Simulation summary

Q: What does r²SCAN+rVV10 give for beta-tellurium trioxide?
A: The energy of formation is -1.04 eV per atom.
When it is measured, the formation enthalpy is -0.902 eV/atom (298 K).

Q: What does r2SCAN give for Sc₂O₃ (scandium oxide) (space group R3̄c)?
A: The energy of formation is -3.82 eV per atom.
Measurements on Sc2O3 (cubic, Ia-3) find a formation enthalpy of -1909 kJ/mol.

Task: estimate the r²SCAN+rVV10 result for Ti₄SiN₃ (space group P6₃/mmc).
Answer: energy of formation -1.69 eV per atom

Q: What does r2SCAN give for EuCu₂Al₃ (space group P6/mmm)?
A: The energy of formation is -0.41 eV per atom.